DFT results

Formula	System	Theory	Remark	Length of the shortest nitrogen–aluminum bond [Å]	Largest bonded N–Al distance [Å]	N–C(ads) bond length [Å]
clean (10-10)-oriented AlN surface	surface N atom (bonded to 3 Al, and to C of the adsorbate; 0.1 Å above the adsorbate-free surface's top heavy atom) beside reacted acetylacetone (enol) (split into C5H7O2 (on Al and N) and H (on N)), coverage 1.08 per nm²	r2SCAN+rVV10	other products may be lower	1.90	1.93	1.56